At the r2SCAN meta-GGA level, an O atom (bonded to 2 In, 1 Ga and 1 Zn; 3.09 Å from the defect) at an O vacancy holding one H (charge -1; as H on metal; the missing O was bonded to 1 In, 1 Ga and 1 Zn; nearest metals In at 1.8 Å, Zn at 1.9 Å, Ga at 2.1 Å, In at 2.7 Å and In at 3.5 Å) in amorphous InGaZnO4 (remark: such values missed their lab check; a learned potential made the glass; it may ionize in a larger cell; metals trap two of the electrons, and in HSE06 such forms are almost never as stable as charge +1) shows a C_Q(¹⁷O) of -3.39 MHz and an EFG asymmetry parameter η of 0.29.